When CoBiTe (space group Pmn21) is calculated with r2SCAN+rVV10, the formation energy from the elements is -0.08 eV/atom.